Compound	Symmetry	System	Method	Remark	Result
Sn2S3Te	P3m1	-	HSE	doubtful: it includes the strain energy of another functional's geometry	ΔEf -0.24 eV atom⁻¹
KIrTe2	P-3m1	-	r²SCAN	-	wavenumber of the lowest-lying optical phonon at the Brillouin zone centre (negative if imaginary) 93.07 cm⁻¹
tetragonal LaZr2Ni	P4/mmm, No. 123	-	r²SCAN+rVV10	-	ΔEf -0.03 eV atom⁻¹
Sc4In2O	I4/mmm	-	AM05	-	density of electronic states g(E) within roughly 0.2 eV on either side of the Fermi level 0.579 states/eV per atom
NbAg4	I4/m	on the lattice of NbPd4	r²SCAN	-	wavenumber of the lowest-lying optical phonon at the Brillouin zone centre (negative if imaginary) 141.9 cm⁻¹
tetragonal Cd4SnSe5	I4/mmm, No. 139	uniaxial ε_[110] = +2%, ε⊥ = 0	HISS	-	density of electronic states g(E) within roughly 0.2 eV on either side of the Fermi level 0.075 states/eV per atom; energy difference ΔE with respect to the unstrained lattice 3.347 meV/atom; uniaxial stress σ (positive in tension) 2.167 GPa
tetragonal ZrTiRu	I4mm, No. 107	-	r²SCAN+SOC	-	mean atomic volume 17.1 Å^3/atom
rhombohedral Ti2GaP	R-3m, No. 166	-	PET-MAD-S 1.6 (machine-learned potential)	-	mean atomic volume 16.2 Å^3/atom
In4Ga3As7	R3m	-	PET-OMAD-S (machine-learned potential)	-	bulk elastic modulus 56 GPa
open-framework elemental silicon (Si24)	Cmcm, No. 63	uniaxially strained by -0.8% along [010]	DFT-LDA	-	energy difference ΔE with respect to the unstrained lattice 0.770 meV/atom; uniaxial stress σ (positive in tension) -1.456 GPa
rhombohedral YAl3O6	R3, No. 146	uniaxial ε_[0001] = +2.25%, ε⊥ = 0	SCAN+rVV10	-	energy difference ΔE with respect to the unstrained lattice 4.484 meV/atom; uniaxial stress σ (positive in tension) 7.151 GPa
rhombohedral Pd3B2	R-3c, No. 167	-	HSE	-	density of electronic states g(E) within roughly 0.2 eV on either side of the Fermi level 0.131 states/eV per atom
rhombohedral La2AsTe	R-3m, No. 166	ε_biax = -0.5% in the (11-20) plane	DFT-LDA	-	mean atomic volume 30.0 Å^3/atom
tetragonal Sc3PtNi2	P4/mmm, No. 123	-	GGA-PBEsol	-	mean atomic volume 15.9 Å^3/atom
Zr3Zn	Pm-3m	-	GGA-PBEsol	without LO-TO splitting	maximum zone-center phonon frequency (no LO-TO splitting) 194 cm⁻¹
orthorhombic BeZn2Se3	Imm2, No. 44	-	r²SCAN	-	calculated density 5.024 g/cm3; average distance from each atom to its closest neighbor 2.310 angstrom; unit-cell edge length a 3.876 angstrom; b 11.64 angstrom; unit-cell edge length c 5.520 angstrom; mean distance d_avg of the 4 nearest atoms from the Se site 2.383 angstrom
rhombohedral GaSb3Se4Te2	R3m, No. 160	ε_biax = -0.8% in the (0001) plane	rVV10	-	mean atomic volume 28.4 Å^3/atom
monoclinic PbCd4S3Se2	C2/m, No. 12	-	HSE	-	calculated bandgap energy 1.01 eV
cubic ordered Sr0.5Ba0.5	Pm-3m, No. 221	-	MACE-MPA-0 (machine-learned potential)	-	mean atomic volume 58.4 Å^3/atom
HfZrMoCu	P4mm	-	GGA-PBEsol	-	ΔEf -0.12 eV atom⁻¹
tetragonal InGaAl2P4	P-42m, No. 111	-	DFT-LDA	-	ΔEf -0.45 eV atom⁻¹
orthorhombic AlYGaSn	Pmmm, No. 47	-	WC	doubtful	density of electronic states g(E) within roughly 0.2 eV on either side of the Fermi level 0.322 states/eV per atom
orthorhombic In3GaAl2Sb6	Pmm2, No. 25	-	PET-OMAD-S (machine-learned potential)	without LO-TO splitting	maximum zone-center phonon frequency (no LO-TO splitting) 299 cm⁻¹
ThCr2Si2-type GdIr2Si2	-	-	WC	-	density of electronic states g(E) within roughly 0.4 eV on either side of the Fermi level 0.365 states/eV per atom; largest local magnetic moment (spin contribution) 6.969 Bohr magnetons
In2Ga3As2Sb3	R3m	-	optB88-vdW	doubtful: it includes the strain energy of another functional's geometry	ΔEf -0.14 eV atom⁻¹
MgTa2C	R-3m	-	PBEsol+SOC	-	density of electronic states g(E) within roughly 0.2 eV on either side of the Fermi level 0.415 states/eV per atom; mean magnitude of the group velocity on the Fermi surface 2.582 10⁵ m/s
orthorhombic Na2Ni3Se4	Fmmm, No. 69	-	WC	doubtful: it includes the strain energy of another functional's geometry	ΔEf -0.52 eV atom⁻¹
Hg2Zn3SSe4	R3m	-	PET-OMAD-S (machine-learned potential)	-	wavenumber of the lowest-lying optical phonon at the Brillouin zone centre (negative if imaginary) 16.75 cm⁻¹
MgIr3	Imm2	-1.5% biaxial strain in the (001) plane	PET-OMat-S (machine-learned potential)	-	mean atomic volume 14.4 Å^3/atom
CaMgYZn	P4mm	-	DFT-LDA	-	ΔEf -0.20 eV atom⁻¹
monoclinic Pt2P3N	P2_1, No. 4	uniaxially strained by -4.5% along [010]	TASK	-	calculated bandgap energy 0.39 eV
rhombohedral In4NP3	R3m, No. 160	ε_biax = +1% in the (0001) plane	PET-OMAD-S (machine-learned potential)	-	wavenumber of the lowest-lying optical phonon at the Brillouin zone centre (negative if imaginary) 41.94 cm⁻¹